Calculated properties

atomic N adsorbed on GaN(10-10), with one F on each top Ga and one H on each top N, coverage of 1.01 nm⁻² by ωB97M-V//r²SCAN+rVV10 (remark: not checked against measurements; at best metastable, as a reacted form is lower in r2SCAN+rVV10; a bond of the surface opens) => adsorption energy E_ads (negative = exothermic) -0.84 eV, adsorption energy referenced to half a gas-phase N₂ molecule 4.17 eV
O₂ adsorbed on hydroxylated MgO(111) having 13.1 bridging OH/nm², undissociated, 1.09 molecules/nm² by r²SCAN+rVV10 (remark: not checked against measurements; the gap nearly closes, so it's sensitive to the cell and method) => adsorption energy E_ads (negative = exothermic) -0.12 eV
Pt(MeCp)Me3 adsorbed on hydroxylated monoclinic HfO2(001), with 7.6 bridging OH per nm², coverage 0.95 per nm², intact by ωB97M-V//r²SCAN+rVV10 (remark: not checked against measurements) => adsorption energy E_ads (negative = exothermic) -0.94 eV
SiH₃Cl on the Co/Si-terminated (100) surface of CoSi at an initial PF₃ coverage of 4.3 nm⁻², simulation cell of 1.17 nm² in the surface plane by r²SCAN+rVV10//rev-vdW-DF2 (remark: the same calculation in rev-vdW-DF2 missed its lab check on clean surfaces; it may split as it lands; the slab's lower magnetic state isn't used) => E_ads (negative if bound) -1.32 eV, adsorption energy difference from the bare surface (positive if weaker) 0.46 eV
acetylacetone (enol) adsorbed on AlN(0001), with three F for every four top Al atoms, undissociated, 1.00 molecules/nm² by r²SCAN+rVV10 (remark: not checked against measurements; the slab has an unscreened polarization field; a bond of the surface opens) => adsorption energy E_ads (negative = exothermic) -4.04 eV
I_ad on the Si-terminated NbSi₂(10-12) slab already bearing 3.9 N(CH₃)₂ adsorbates per nm², simulation cell of 1.53 nm² in the surface plane by optB88-vdW//rev-vdW-DF2 (remark: the same calculation in rev-vdW-DF2 missed its lab check on clean surfaces) => E_ads (negative if bound) -2.48 eV, adsorption energy difference from the bare surface (positive if weaker) 0.29 eV
SiMe3(NMe2) adsorbed on amorphous Si3N4 with 4.3 F and 4.3 NH per nm², coverage 0.86 per nm², intact by ωB97M-V//r²SCAN+rVV10 (remark: not checked against measurements; one small patch, and a learned potential made the glass; the surface is metastable, as it has a lower form) => adsorption energy E_ads (negative = exothermic) -0.82 eV
AlH3(N(CH3)3) adsorbed on Al-terminated RuAl(100) precovered with 1.9 chd per nm², 1.61 nm² cell, chd: 1,3-cyclohexadiene by optB88-vdW//rev-vdW-DF2 (remark: the same calculation in rev-vdW-DF2 missed its lab check on clean surfaces) => E_ads (negative if bound) -2.32 eV